Calculated properties

Crystal, Space group, System, Theory, Magnetic moment of Ru [μB], Relaxation volume [Å³], Shortest Ru-Al distance [Å]
cubic aluminum, "Fm-3m, No. 225", substitutional Ru (Ru_Al), DFT-r2SCAN, 0, -8.3, 2.76